a calculation of effective masses (r2SCAN on HSE06's structure, without spin-orbit coupling) predicts that tetragonal GeSe$_2$ [I$\bar{4}$2d, no. 122] has a splitting between the spin-up and spin-down conduction band minima of 0.00 eV, a vertical energy gap from the conduction band edge to the next band up of 0.11 eV, a minimum energy spacing between the highest and second-highest valence bands near the band edge of 0.29 eV, a minimum eigenvalue of the hole effective-mass tensor of 0.61 m₀, a highest hole effective mass in any crystal direction of 1.11 m₀ and a depth of the highest opposite-spin valence state below the valence band maximum of 0.00 eV.

Meep, on r2SCAN gives Ba8In2Ga [C2/m] a wire-grid extinction ratio (ER) at λ = 193 nm of -2.2 dB and a pass-axis transmittance of the wire grid at 193 nm of 10 %.

DFT (r2SCAN) gives orthorhombic Ba$_3$Ga$_2$Ge$_2$ [Immm, no. 71] a net magnetization of 0.00 μB per atom.

DFT (r2SCAN) gives monoclinic NaLa$_2$RuO$_6$ [P2$_1$/c, no. 14] a compression modulus of 116 GPa.

DFT (r2SCAN) predicts that Rb3O [P63/mcm] has a spectral width of the transparent region above the lowest plasmon frequency of 0.15 eV, a hyperbolic bandwidth of 0.00 eV, a CIE 1976 a,b chroma of 28, a lightness in CIE L*a*b* colour space of 40, an a* value of 4 and a yellowness (b*) of 27.

r2SCAN+rVV10 predicts that tetragonal AgCd$_2$AlTe$_4$ [I$\bar{4}$2m, no. 121] has a lattice thermal conductivity along the a axis at 300 K from the Boltzmann transport equation with r2SCAN of 2.11 W/(m K), a r2SCAN lattice thermal conductivity κ$_L$ in the b direction at 300 K from the phonon Boltzmann equation of 2.11 W/(m K), a lattice thermal conductivity along [001] at 300 K obtained by solving the BTE with r2SCAN force constants of 2.11 W/(m K), a mean free path above which phonons carry half of the heat at 300 K (Boltzmann transport, r²SCAN) of 96.8 nm, a r2SCAN-BTE orientationally averaged lattice thermal conductivity at 300 K in the isotopically pure limit of 2.12 W/(m K) and a four-phonon scattering rate of heat-carrying phonons normalized to their total rate at 300 K (Boltzmann equation, r2SCAN functional) of 27.5 %.

anisotropic Eliashberg theory in r2SCAN predicts that orthorhombic Sc$_2$Pt$_3$Al$_5$ [Cmc2$_1$, no. 36] has an anisotropic Eliashberg T$_c$ (r2SCAN) of 0.4 K.

Meep, on r2SCAN predicts that monoclinic Nb$_2$Se$_3$ [P2$_1$/m, no. 11] has a wire-grid extinction ratio (ER) at λ = 365 nm of 26.2 dB and a pass-axis transmittance of the wire grid at 365 nm of 66 %.

r2SCAN+rVV10 gives tetragonal KMgBi [P4/nmm, no. 129] a formation energy from the elements of -0.62 eV/atom.

hybrid DFT (HSE06) gives PbSi3O8 [P3221] a calculated lowest direct bandgap of 3.81 eV.

DFT (r2SCAN) predicts that orthorhombic Cd$_2$ZnS$_3$ [Cmc2$_1$, no. 36] has a Debye-averaged speed of sound of 2.43 km s⁻¹, a highest acoustic velocity v$_{max}$ over all propagation directions of 4.83 km s⁻¹, a slowest speed of sound in any crystal direction of 2.01 km s⁻¹, a characteristic acoustic impedance of the polycrystalline material of 20.9 MRayl and a Cahill minimum thermal conductivity κ$_{min}$ at 300 K of 0.57 W/(m K).

strained cells' stresses (r2SCAN+rVV10) predicts that rhombohedral Bi$_4$Te$_5$S [R$\bar{3}$m, no. 166] (temperature: 600, bands: hse06, carriers: holes, doping: 19) has a P-wave modulus (AMSET input) of 52 GPa.

strained cells' levels (r2SCAN, without spin-orbit coupling) gives α-KNO3 [Pnma] an electron DP constant of 1.0 eV.

DD-r2SCANH with spin-orbit coupling gives ullmannite-type IrSbS a smallest vertical gap relative to the band gap E$_g$, both from DD-r2SCANH of 0.14 eV.

a fit to the RPA's screening (on r2SCAN's bands) gives langasite-type Ba$_3$Ga$_3$TaSi$_2$O$_{14}$ a reciprocal screening length of 1.38 Å⁻¹.

DFT (r2SCAN) gives orthorhombic Y$_3$Ru$_2$Ga$_9$ [Immm, no. 71] an ω$_{max}$(Γ) without LO-TO splitting of 244 cm^-1, a frequency of the lowest-lying optical mode of 81 cm^-1 and an in-phase vibration frequency of Y and its periodic replicas of 148.2 cm^-1.

r2SCAN+rVV10 gives rhombohedral Y$_6$PoO$_{12}$ [R$\bar{3}$, no. 148] a net magnetization of 0.00 μB per atom.

hybrid DFT (HSE06) predicts that orthorhombic La$_2$ZrO$_5$ [Pnma, no. 62] has a calculated lowest direct bandgap of 5.66 eV, a calculated energy gap including spin-orbit interaction of 5.58 eV, a density of 5.69 g/cc and an energy relative to the most stable decomposition products of 16 meV per atom.

phonons alone in r2SCAN, at 300 K predicts that ThSb2 [P4/nmm] has an electron mean free path λ at 300 K (r2SCAN) of 10.5 nm.

r2SCAN+rVV10 predicts that orthorhombic Na$_2$PtTe$_2$ [Cmc2$_1$, no. 36] has an average volume per atom of 26.8 A^3/atom.

DFT (r2SCAN) gives tetragonal Ta$_4$Mo [I4/m, no. 87] a shear modulus of 72 GPa and an E of 194 GPa.

DFT (r2SCAN) gives SrYScTe4 [Pnma] a compression modulus of 45 GPa.

DFT (r2SCAN) gives monoclinic Ca$_3$Cr$_2$Si$_4$O$_{14}$ [C2/c, no. 15] an average volume per atom of 11.5 A^3/atom.

r2SCAN+rVV10 gives a tetragonal Ni$_7$InAs$_2$(103) slab [I4/mmm, no. 139] (no spin) a surface formation energy of 1.65 J/m2.

DFT (r2SCAN) gives tetragonal VBO$_4$ [I$\bar{4}$, no. 82] a r2SCAN electronic dielectric constant of 3.43.

DFT (r2SCAN) predicts that triclinic Cs$_2$Li$_2$GeO$_4$ [P$\bar{1}$, no. 2] has a compression modulus of 40 GPa.

r2SCAN+rVV10 predicts that tetragonal AgMg$_2$InTe$_4$ [I$\bar{4}$2m, no. 121] has an average volume per atom of 33.6 A^3/atom.

r2SCAN+U predicts that monoclinic Na$_2$LiTiF$_6$ [P2$_1$/c, no. 14] (remark: without LO-TO splitting) has a highest-frequency Γ mode without LO–TO splitting of 554 cm^-1.

DFT (r2SCAN) gives rhombohedral Li$_3$LuO$_3$ [R$\bar{3}$, no. 148] a compression modulus of 98 GPa.

an optimally tuned hybrid gives orthorhombic Tb$_3$GaO$_6$ [Cmc2$_1$, no. 36] (remark: 4f levels left out) a calculated E$_g$ of 6.15 eV.

DFT (r2SCAN) predicts that the (0001) surface of CsDyO2 [P63/mmc] (remark: 4f levels left out) has an IP of 2.09 eV.

r2SCAN+rVV10 predicts that tetragonal RhAuBi$_4$ [P4/mmm, no. 123] has a shear modulus of 23 GPa and an E of 64 GPa.